Calculated properties

formula; space group; case; method; remark; result; lab value
CoSeBr; C2/m, #12; 2D sheet, N = 3 layers; rVV10; doubtful; mean electron mass 0.41 electron masses; -
WMnFe4; F-43m; -; r2SCAN meta-GGA; -; lattice constant a 6.715 Å; -
Zr2Co2Al; Immm; -; DFT (PBEsol); -; volume 15.5 Å³ per atom; -
MnCu3Al6; P3m1, #156; Hg at the Al position (site 3 of 6), 1-in-24 replacement; r2SCAN meta-GGA; doubtful; net spin moment of the cell 8.307 μB; -
Ba3MnSb2O6; P-3m1, #164; (10-10) surface plane, 15.0 Å thick; HSE06 hybrid DFT; -; net moment 0.34 μB per atom; -
KIBr2; R-3m; neutral Br vacancy, 28-atom cell, from the pure elements; DFT-LDA; doubtful: it includes the strain energy of another functional's geometry; defect formation energy 2.12 eV; -
CdS; Pmmn; (010) surface, 12.7 Å film; HSEsol+SOC; -; ionization potential 6.53 eV; CdS (P63mc): ionisation energy = 7.21 eV
HfSnS3Se; Imm2; -; HSE06 hybrid DFT; -; energy of formation -1.01 eV per atom; -
ordered MoS1.75Te0.25; P3m1, #156; neutral missing S atom (site 1 of 7), 36-atom host supercell, chemical potentials taken from the elemental phases; r2SCAN+rVV10; -; defect formation energy 3.44 eV; -
RhNi5Cu6; P2/m; (001) surface, 12.3 Å film; DFT (PBEsol); -; "mean distance to the nearest neighbour 2.444 Å; distance between the film's outermost nuclei 10.30 Å; shortest distance between two atoms 2.409 Å"; -
AlBNP; R3m, #160; neutral missing P atom, supercell of 64 atoms; r2SCAN+D3(BJ); -; "mean outward shift of the defect site's first shell of neighbours 0.142 Å; largest shift of a host atom 0.144 Å"; -
Ca2Ni; Cmcm, #63; (001) surface plane, 4.0 Å thick; HSE06 hybrid DFT; -; work function 2.53 eV; -
Bi2O2Se (bismuth oxyselenide); I4/mmm, #139; -; HSE06 hybrid DFT; -; "computed widest gap near the Fermi level 1.127 eV; computed gap between filled and empty levels 1.127 eV"; -
Mg3Ag2Ga9; C2/m, #12; (100) surface plane, 12.0 Å thick; HSE12; -; work function 3.99 eV; -
MoPb3O8; Immm, #71; -; SCAN+rVV10; doubtful: it includes the strain energy of another functional's geometry; energy of mixing from PbO2 and MoO2 in the P42/mnm structure -68.72 meV/atom; -
FeTeO3F; P2_1/c, #14; (001) surface plane, 18.5 Å thick; r2SCAN+rVV10; "not the ground state; doubtful: it includes the strain energy of another functional's geometry"; surface energy 1.49 J/m²; -